Computed values

[DD-RSH-CAM] MgO (Fm-3m), Bi on Mg's site: r_min(Bi–O), charge state q = +3 = 2.05 Å, magnitude of the Bi displacement from its lattice site for defect charge +3 = 0.00 Å, r_min(Bi–O), charge state q = +2 = 2.16 Å, magnitude of the Bi displacement from its lattice site for defect charge +2 = 0.01 Å, r_min(Bi–O), charge state q = +1 = 2.25 Å, magnitude of the Bi displacement from its lattice site for defect charge +1 = 0.00 Å
[r2SCAN] ordered Hf0.5Zr0.5O2 (Cmmm), Bi-on-Zr substitution (Bi_Zr): r_min(Bi–O), charge state q = +1 = 2.11 Å, magnitude of the Bi displacement from its lattice site for defect charge +1 = 0.00 Å
[HSE06] Zn2SnO4 (P4122), Bi on Sn's site: r_min(Bi–O), charge state q = +1 = 2.05 Å, magnitude of the Bi displacement from its lattice site for defect charge +1 = 0.01 Å, r_min(Bi–O), charge state q = 0 = 2.14 Å, magnitude of the Bi displacement from its lattice site for defect charge 0 = 0.08 Å, r_min(Bi–O), charge state q = -1 = 2.21 Å, magnitude of the Bi displacement from its lattice site for defect charge -1 = 0.14 Å
[r2SCAN] indium gallium zinc oxide (R3m), Bi-on-In substitution (Bi_In): r_min(Bi–O), charge state q = +2 = 2.13 Å, magnitude of the Bi displacement from its lattice site for defect charge +2 = 0.00 Å, r_min(Bi–O), charge state q = +1 = 2.24 Å, magnitude of the Bi displacement from its lattice site for defect charge +1 = 0.03 Å, r_min(Bi–O), charge state q = 0 = 2.34 Å, magnitude of the Bi displacement from its lattice site for defect charge 0 = 0.01 Å